Si2CGe (R3m) (+1% biaxial strain parallel to (0001), zero out-of-plane strain) was studied in PBE, where its N(E) within ~0.2 eV of E_F equals 0.196 states/eV per atom and its average in-plane stress (tensile positive) equals 1.820 GPa.
Ir2PtPdSi4 (Pm) ((001) plane strained biaxially by +1.6%) was studied in optB86b-vdW, where its N(E) within ~0.2 eV of E_F equals 0.169 states/eV per atom.
Within PBE, HfZrTiSe6 (P3m1) (remark: doubtful) is found to have a N(E) within ~0.2 eV of E_F of 0.448 states/eV per atom.
Within WC, HfTa2 (Fd-3m) is found to have a N(E) within ~0.2 eV of E_F of 2.053 states/eV per atom.
Within WC, cubic Laves phase ScIr2 is found to have a N(E) within ~0.2 eV of E_F of 0.646 states/eV per atom.
Cr3Nb2N5 (R-3m) (pressurized to 3 GPa) was studied in LDA, where its N(E) within ~0.2 eV of E_F equals 0.501 states/eV per atom, its spin polarization near E_F equals -10.69 % and its maximum site-projected spin moment equals 1.900 Bohr magnetons.
Within r2SCAN, CsCl-type DyAl is found to have a N(E) within ~0.2 eV of E_F of 4.318 states/eV per atom, an average Fermi velocity of 0.742 10⁵ m/s, a spin polarization near E_F of -92.00 % and a maximum site-projected spin moment of 4.836 Bohr magnetons.
LaAgV2O6 (P4/mmm) (pressurized to 8 GPa) was studied in LAK, where its N(E) within ~0.2 eV of E_F equals 0.233 states/eV per atom and its maximum site-projected spin moment equals 1.053 Bohr magnetons.
VTa2NbC4 (Pmm2) (-1.5% uniaxial strain along [100]) was studied in r2SCAN (remark: doubtful: the average over energy may be far from the value at the Fermi level itself, and can even change the other way), where its N(E) within ~0.2 eV of E_F equals 0.396 states/eV per atom.
AgIn (Pm) ((001) plane strained biaxially by -0.8%) was studied in r2SCAN, where its N(E) within ~0.2 eV of E_F equals 0.282 states/eV per atom, its strain energy equals 0.852 meV/atom and its average in-plane stress (tensile positive) equals -0.750 GPa.
Pt3Cd3In2 (Pmm2) (ε = -1.5% along [010], all other strain components zero) was studied in PBE, where its N(E) within ~0.2 eV of E_F equals 0.415 states/eV per atom, its strain energy equals 1.761 meV/atom and its uniaxial normal stress (compression negative) equals -1.662 GPa.
ZrCSi (Fdd2) (pressurized to 1.5 GPa) was studied in AM05, where its N(E) within ~0.2 eV of E_F equals 0.305 states/eV per atom.
Ba6ZrSnO2 (P4/mmm) (under uniaxial strain of +3% in the [001] direction) was studied in r2SCAN, where its N(E) within ~0.2 eV of E_F equals 1.152 states/eV per atom.
rock-salt HfN (Fm-3m) was studied in WC, where its N(E) within ~0.2 eV of E_F equals 0.302 states/eV per atom and its average Fermi velocity equals 10.97 10⁵ m/s.
LuFe2B2 (I4/mmm) was studied in LDA (VWN), where its N(E) within ~0.2 eV of E_F equals 0.713 states/eV per atom, its spin polarization near E_F equals -27.79 % and its maximum site-projected spin moment equals 1.325 Bohr magnetons.
Within GFN1-xTB (tight binding), an isolated sheet of Zr2TaNbS4Se4 (isotropic in-plane strain of -0.75%) is found to have a N(E) within ~0.2 eV of E_F of 1.004 states/eV per atom, a strain energy of 0.488 meV/atom and a mean in-plane stress (σ_xx + σ_yy)/2 (negative in compression) of -0.393 N/m.